[DFT (r2SCAN)] rearranged form of bare monoclinic HfO2(001), then modified (O replaced by 2 F: 8.5 per nm²), recoil ejection of F from the surface, kick along the outward normal to the F atom, which has 3 F-Hf bonds to the surface and lies 2.54 Å below the highest atom, 1.06 nm² cell at 0 K: mean length of its F-Hf bonds to the surface (before the kick) = 2.27 Å, Bader charge of the kicked F (before the kick) = -0.79 e, mean Bader charge of the Hf bonded to it (before the kick) = 2.71 e